Computed values

At the HISS level, the (100) face of Al2Ga2Mn3 (C2/m) (t_film = 4.0 Å) shows a calculated band gap of 0.00 eV.
According to DFT-PBEsol, the (110) face of SnHfS3Se (Imm2) (t_film = 15.6 Å) has a calculated band gap of 0.61 eV.
At the HISS+SOC level, a (11-20)-oriented film of InCdSbSe (approximately 9 Å thick, indexed in the ordered unit cell, with Bi on the outermost Sb sites) shows a calculated band gap of 1.65 eV.
According to DFT (r2SCAN), Ga2Mo3B2 (Immm) has a calculated band gap of 0.00 eV.
According to DFT (r2SCAN), Y4Co4InGa (P4/m) (remark: doubtful: it relaxed to a cell whose proportions differ from the given one's by over 8%) has a calculated band gap of 0.00 eV.
At the hybrid DFT (HSE06) level, a (10-10)-oriented film of InNi2Mg (roughly 11 angstroms thick, using the ordered phase's crystallographic axes) shows a calculated band gap of 0.00 eV.
According to hybrid DFT (HSE06), a (110)-oriented film of AlRh2Nb (thickness of about 8 Å, with substitution of the outermost Al by Sn) has a calculated band gap of 0.00 eV.
According to HISS, Zn2MgS3 (Cmc2_1) has a calculated band gap of 4.32 eV.
According to HSE06+D3(BJ), an isolated sheet of Mo2TaS3Se3 (Cm) (2 ML) has a calculated band gap of 0.00 eV.
At the HISS level, the (010) surface of InAl2N3 (Imm2) (14.6 Å film) shows a calculated band gap of 3.41 eV.
At the DFT (LDA) level, the (001) face of ScSbO4 (P2_1/c) (t_film = 5.3 Å) shows a calculated band gap of 2.12 eV.
According to N12, Al2GaRhSc3Ge2 (Amm2) has a calculated band gap of 0.00 eV.